Computed values

## SnGeSeTe in R-3m, R-3m ordering, 38% unlike pairs
AM05 results
remark: doubtful: it includes the strain energy of another functional's geometry
ΔE relative to the R-3m ordered structure (25% unlike pairs): 0.022 meV per atom

## Pb2STe in R-3m, R3m ordering, 50% unlike pairs
PET-OMAD-S (machine-learned potential) results
ΔE relative to the R-3m ordered structure (25% unlike pairs): -1.367 meV per atom

## PtSSe in R-3m, R-3m ordering, 38% unlike pairs
PET-OMat-S (machine-learned potential) results
remark: doubtful: it includes the strain energy of another functional's geometry
ΔE relative to the R-3m ordered structure (25% unlike pairs): -1.260 meV per atom